| compound | symmetry | case | theory | remark | result |
|---|---|---|---|---|---|
| gas-phase dissociative electron attachment e⁻ + HfMe4 → HfMe3 + CH3⁻ | - | - | r2SCAN-D4//ωB97X-D3(BJ) | not checked against measurements | thermochemical threshold at 0 K 3.44 eV |
| surface reaction N$_2$H$_4$(ads) + Br(ads) → NH$_2$NH(ads) + HBr(ads) on Mo(110) bearing 5.3 preadsorbed Br per nm² | - | simulation cell of 1.12 nm² in the surface plane | RPBE//rev-vdW-DF2 | the layer rearranges into a higher form than its reference, and a lower one may exist; the clean surface's value is doubtful | change in transition-state energy from the clean surface, with both energies relative to the gas 1.25 eV |
| β-Si$_3$N$_4$ | P6$_3$/m, #176 | C–C defect pair ($\mathrm{C_{Si}}$–$\mathrm{C_{Si}}$), charge -1, spin 1/2, about C1 symmetry, nucleus: Si with 4 N at 1.63 to 1.80 Å, 2.98 Å from the atom with the most spin | r2SCAN on HSE06 geometries | this charge is never the stable one | ∫(ρ↑ − ρ↓) dV over the atom's Voronoi cell 0.014 electrons |
| surface-hydroxylated m-HfO$_2$($\bar{1}$11) (2.3 OH_t and 2.3 OH_br per nm²) | - | O atom (bonded to C and Si; accepting an H bond from O) of intact adsorbed (3-aminopropyl)triethoxysilane, θ = 0.76 nm⁻² | r2SCAN+rVV10 | partly dissociated, with a bond stretched by over 18%; a bond of the surface opens | internuclear distance of the oxygen-carbon bond 1.42 Å; internuclear distance of the oxygen-silicon bond 1.70 Å; accepted H-bond length (H···acceptor, O donor) 1.87 Å; height above the topmost non-hydrogen atom of the adsorbate-free surface 2.1 Å |
| one N atom replacing one O atom in a-InGaZnO$_4$ at a reduced density of 5.24 g/cm³ | - | at an O position whose bonds measured 2.02 and 2.04 Å to Zn and 2.22 and 2.23 Å to In before the defect was created | r²SCAN | a learned potential made the glass; not checked against measurements, and a related check on crystals missed; the RPA puts such levels lower in energy; one site in one model; includes a lasting rearrangement of the glass | E$_{CBM}$ - E(+/-) 0.80 eV |
| gallium zinc oxide (amorphous, 2 Ga per 1 Zn) | - | Zn atom (neighbours O at 2.03, 2.06, 2.08, 2.11 and 2.26 Å; nearest metal Zn at 2.98 Å), melt-quench model no. 2, without defects | HSE06 ΔSCF on r2SCAN geometries | not checked against measurements; a learned potential made the glass | XPS chemical shift ΔE$_b$ of the Zn 2p level relative to its mean in the defect-free film -0.15 eV |
| amorphous La2Si2O7 | - | reaction La-O + H2O → La-OH + H-O of one molecule with one La-O bond, at one 2.64 Å bond picked as typical, with the attacked La bonded to 8 O, and the leaving O to 1 Si and 3 La at angles of 94°, 98° and 113° to the bond | rev-vdW-DF2 on r2SCAN+rVV10 geometries | barely checked against measurements; a learned potential made the glass; other bonds change too; probably about 0.2 eV too low, to judge by coupled cluster on molecules; the search is unsure in glasses with a metal; the attacked bond doesn't fully break; a higher saddle may lie on the way | energy of the transition state with respect to the separated reactants (free molecule and glass) 0.47 eV; transition-state energy above the molecule's lowest state beside the bond 1.25 eV |
| gas-phase dissociative electron attachment e⁻ + IrCp(C2H4)(CO) → Ir(C2H4)(CO)⁻ + Cp | - | - | r2SCAN-D4//ωB97X-D3(BJ) | not checked against measurements | thermochemical threshold at 0 K 2.29 eV |
| substitutional Al at the Ti site 1.8 Å below the Si-terminated C54-TiSi$_2$(111) surface | - | unit cell with a < b < c | rev-vdW-DF2 | the clean surface is partly reconstructed | height of the aluminum atom over the uppermost atoms of the pristine surface -1.11 Å; Al off-centering distance 0.66 Å; shortest Al–Si distance 2.59 Å; shortest Al–Ti distance 2.95 Å; AIM atomic charge q_Al 1.34 e; Δr$_{max}$ (host atoms) 0.35 Å |
| indium zinc oxide (amorphous, 1 In per 1 Zn) | - | O atom (bonded to 1 In and 3 Zn; 3.38 Å from the defect) at interstitial H (charge -1; as a hydroxyl; nearest metals Zn at 2.5 Å, Zn at 2.5 Å, Zn at 2.6 Å, In at 2.6 Å and In at 2.6 Å) | r²SCAN | such values missed their lab check; a learned potential made the glass; metals trap two of the electrons, and in HSE06 such forms are almost never as stable as charge +1 | ¹⁷O NMR quadrupolar coupling parameter C_Q 1.95 MHz; asymmetry parameter η of the electric field gradient tensor 0.44 |
| an extra Ni atom in amorphous Si3N4 | - | charge -1, mean over cells' lowest sites | r²SCAN | a learned potential made the glass; the guest binds to a flaw of the glass in some cells; charge or spin leaves the guest in some cells | Bader effective charge of Ni, positive for electron loss 0.11 e; total magnetization 1 μ_B |
| gas-phase dissociative ionization e⁻ + Mo(NtBu)Br2 → Mo(NtBu)Br⁺ + Br + 2 e⁻ | - | - | r2SCAN-D4//ωB97X-D3(BJ) | not checked against measurements | thermochemical threshold at 0 K 10.91 eV |
| dissociation of C$_2$H$_4$* into CH$_2$CH* and H* on N-terminated ε-TaN(10$\bar{1}$1) | - | - | harmonic transition-state theory on optB88-vdW//rev-vdW-DF2 | the same calculation in rev-vdW-DF2 missed its lab check on barriers | decadic logarithm of the forward rate coefficient in s⁻¹ at 200 °C 5.8; decadic logarithm of the forward rate coefficient in s⁻¹ at 300 °C 7.0; decadic logarithm of the forward rate coefficient in s⁻¹ at 400 °C 7.8; log10 of the site-normalized backward rate constant in s⁻¹ at unit coverages, 300 °C 3.1; log10 of the reactive sticking coefficient at 300 °C 0.0 |
| *RuH(PF$_2$) → *Ru(PF$_2$) + *H over Ru(0001) | - | - | harmonic transition-state theory on optB88-vdW//rev-vdW-DF2 | the same calculation in rev-vdW-DF2 missed its lab check on barriers | decadic logarithm of the forward rate coefficient in s⁻¹ at 200 °C 11.6; decadic logarithm of the forward rate coefficient in s⁻¹ at 300 °C 11.9; decadic logarithm of the forward rate coefficient in s⁻¹ at 400 °C 12.1; log10 of the site-normalized backward rate constant in s⁻¹ at unit coverages, 300 °C 12.4 |
| amorphous 5:1:3 indium-gallium-zinc oxide | - | O atom (neighbours Ga at 1.80 Å (which has 3 O), Zn at 1.91 Å (4 O), Zn at 1.96 Å (4 O); 2.73 Å from the defect) at an O vacancy holding one H (charge -1; as H on metal; the missing O was bonded to 2 In, 1 Ga and 1 Zn; nearest metals Ga at 2.0 Å, In at 2.2 Å, In at 2.2 Å, Zn at 2.3 Å and In at 3.4 Å) | HSE06 on r2SCAN geometries | such values missed their lab check; a learned potential made the glass; it may ionize in a larger cell; metals trap two of the electrons, and in HSE06 such forms are almost never as stable as charge +1 | ¹⁷O NMR quadrupolar coupling parameter C_Q 5.26 MHz; asymmetry parameter η of the electric field gradient tensor 0.81 |
| Si_Ta in Al$_3$Ta(110) (Al-terminated, site depth 1.3 Å) | - | relaxed Si position: off-site | r2SCAN+rVV10 on rescaled rev-vdW-DF2 geometries | the same calculation in rev-vdW-DF2 missed its lab check on pure metals | energy to replace one tantalum atom with silicon using the elemental solids as reservoirs 2.49 eV; impurity segregation energy, E(this site) − E(same site type 4.0 Å deep) -0.28 eV |